First-principles data

Task: estimate the ωB97X-D3(BJ) result for the product complex of the gas-phase reaction Hf(CH3)2Cp2 + SiH(NH2)3 → HfH(CH3)2Cp + Si(NH2)3(cyclo[CHCHCHCHCH]) (singlet; second reactant: a molecular model of a hydride on nitride; surface modeled: silicon nitride).
Answer: Si-C distance (bond that the reaction forms) 1.89 Å and Si-C Mayer bond order (bond that the reaction forms) 0.96

Q: What does B3LYP-D4/C-PCM give for the intermediate in the aqueous oxidation of the Si-C bond of Si(OH)2F-CH3 (a cluster model of a low-k organosilicate) by H2O2 with F⁻ (3 further explicit waters, etchant at 1 mol/L, its parts already together, multistep oxidation; at this point: adduct)?
A: The Si-C distance (bond to the leaving group) is 1.872 Å.

Task: estimate the B3LYP-D4/C-PCM result for the intermediate in the aqueous cleavage of the Si-C bond of SiF3-C2H5 (a cluster model of a low-k film, as made or after a plasma) by HF (3 further explicit waters, etchant at 1 mol/L, associative path; at this point: adduct).
Answer: Si-C distance (bond to the leaving group) 1.866 Å

Q: What does ωB97X-D3(BJ) give for the gas-phase reaction Ru(C2H5)Cp(CO)2 + Si(OH)3(Si(OH)3) → Ru(Si(OH)3)(C2H5)(CO)2 + Si(OH)3(cyclo[CHCHCHCHCH]) (second reactant: a molecular model of an oxygen vacancy, which is an Si-Si bond; surface modeled: silica)?
A: The Si-C distance (new bond in the second product) is 1.88 Å, the Si-C Mayer bond order (new bond in the second product) is 0.95 and the Hirshfeld charge on the Si in the second product is 0.52 e.

Q: What does ωB97X-D3(BJ) give for the transition state of the gas-phase reaction Hf(CH3O)(MeCp)2(CH3) + cyclo[NHSiH2NHSiH2] → Hf(NHSiH2NHSiH2(cyclo[C(CH3)CHCHCHCH]))(CH3O)(MeCp)(CH3) (singlet path; second reactant: a molecular model of a silazane ring of two Si; surface modeled: silicon nitride) (remark: another of the model's groups binds in the highest saddle, which may lie too low)?
A: The Si-C distance (forming bond) is 2.21 Å and the Si-C Mayer bond order (forming bond) is 0.53.

Task: estimate the ωB97X-D3(BJ) result for the transition state of the gas-phase ligand exchange Pt(CH3)2(cod) + SiH2I2 → Pt(CH3)(cod)I + SiH2ICH3 (singlet path, step 1 of 2; cod: 1,5-cyclooctadiene).
Answer: Si-C distance (bond that the reaction forms) 2.95 Å and Si-C Mayer bond order (bond that the reaction forms) 0.08

Task: estimate the ωB97X-D3(BJ) result for the transition state of the gas-phase ligand exchange PtH(CH3)(CO)2 + SiH4 → PtH2(CO)2 + SiH3CH3 (singlet path, step 1 of 2).
Answer: Si-C distance (bond that the reaction forms) 3.14 Å and Si-C Mayer bond order (bond that the reaction forms) 0.02

Q: What does ωB97X-D3(BJ) give for the gas-phase reaction CoCp2 + Si(OH)3(Si(OH)3) → Co(Si(OH)3)Cp + Si(OH)3(cyclo[CHCHCHCHCH]) (second reactant: a molecular model of an oxygen vacancy, which is an Si-Si bond; surface modeled: silica)?
A: The Si-C distance (new bond in the second product) is 1.88 Å, the Si-C Mayer bond order (new bond in the second product) is 0.95 and the Hirshfeld charge on the Si in the second product is 0.52 e.

Task: estimate the B3LYP-D4/C-PCM result for the second transition state in the aqueous cleavage of the Si-C bond of SiF3-CH2SiH3 (a cluster model of SiC or SiCO) by NH2O⁻ (3 further explicit waters, etchant at 1 mol/L, associative path; at this point: Si-O forms).
Answer: Si-C distance (bond to the leaving group) 1.877 Å, magnitude of the imaginary frequency 123 cm-1, Si-O distance (forming bond) 2.507 Å and angle between the forming bond and the bond to the leaving group 180 degrees

Task: estimate the ωB97X-D3(BJ) result for an intermediate of the gas-phase ligand exchange Pt(CH2CHCH2)2 + SiH3N(CH3)2 → Pt(CH2CHCH2)(N(CH3)2) + SiH3CH2CHCH2 (singlet, with both the old and the new bonds).
Answer: Si-C distance (bond that the reaction forms) 1.91 Å and Si-C Mayer bond order (bond that the reaction forms) 0.97

Q: What does B3LYP-D4/C-PCM give for the second transition state in the aqueous cleavage of the Si-C bond of Si(OH)F2-CH2SiH3 (a cluster model of SiC or SiCO) by F⁻ with NH4⁺ (3 further explicit waters, etchant at 1 mol/L, its parts already together, associative path; at this point: Si-O forms, Si-C breaks and H transfer)?
A: The Si-C distance (bond to the leaving group) is 2.228 Å, the magnitude of the imaginary frequency is 1424 cm-1, the Si-O distance (forming bond) is 1.865 Å and the angle between the forming bond and the bond to the leaving group is 77 degrees.

Q: What does B3LYP-D4/C-PCM give for the first transition state in the aqueous cleavage of the Si-C bond of SiF3-CH2F (a cluster model of a low-k film, as made or after a plasma) by acid hydrolysis with H3O⁺ (3 further explicit waters, etchant at 1 mol/L, associative path; at this point: Si-O forms and H transfer)?
A: The Si-C distance (bond to the leaving group) is 1.870 Å, the magnitude of the imaginary frequency is 469 cm-1, the Si-O distance (forming bond) is 2.428 Å and the angle between the forming bond and the bond to the leaving group is 78 degrees.